Computed values

We ran r²SCAN on elpasolite-type N2H8NaGaF6 and found that its elastic constant (C11) is 67.9 GPa, its elastic constant (C12) is 33.1 GPa and its elastic constant (C44) is 18.7 GPa.

When PdMgBa (#129) is calculated with r²SCAN, the width of hyperbolic range is 0.00 eV and the mean interband ε2 from 800 to 2500 nm is 35.

When ScCoAl3 (Pnma) is calculated with r²SCAN, the bulk modulus is 107 GPa.

We ran r2SCAN+rVV10 on C5H5N3O (#14) and found that its electrons per atom (filled shells, N 2p) is 3.8 and its band centre from the valence band top (filled shells, N 2p) is -4.06 eV.

We ran r2SCAN+rVV10 on Cs3OAt (P63/mmc) and found that its energy of formation is -1.44 eV/atom.

When AlRu3Ti2 (#123) is calculated with r²SCAN, the quadrupole coupling size (Al) is 2.63 MHz and the highest NQR line (Al) is 0.790 MHz.

When Zr4PTe4 (#12) is calculated with r2SCAN+rVV10, the electrons per atom (filled shells, Te 5p) is 4.4 and the band centre from the Fermi level (filled shells, Te 5p) is -3.53 eV.

When Li3Co2GaO6 (P-3m1) is calculated with r2SCAN+U, the energy above hull is 19 meV/atom and the density is 5.12 g/cm³.

When TaMoIr2 (I4/mmm) is calculated with r²SCAN, the absorption of a small sphere in water (400 to 700 nm) is 8.8 μm²/μm³ and the absorption of a small sphere in water (700 to 1350 nm) is 5.5 μm²/μm³.

We ran HSE on Pt12Fe3Cr (#123) and found that its calculated band gap is 0.00 eV.

When MoFe3Ba4O12 (#123) is calculated with r2SCAN+U, the quadrupole coupling size (Mo) is 2.62 MHz and the highest NQR line (Mo) is 0.785 MHz.

We ran r²SCAN on Na4AgAuAs2 (C2/m) and found that its electrons per atom (filled shells, Ag 4d) is 9.8, its band centre from the valence band top (filled shells, Ag 4d) is -4.44 eV, its electrons per atom (filled shells, Au 5d) is 9.7, its band centre from the valence band top (filled shells, Au 5d) is -4.12 eV, its electrons per atom (filled shells, As 4s) is 1.8 and its band centre from the valence band top (filled shells, As 4s) is -10.13 eV.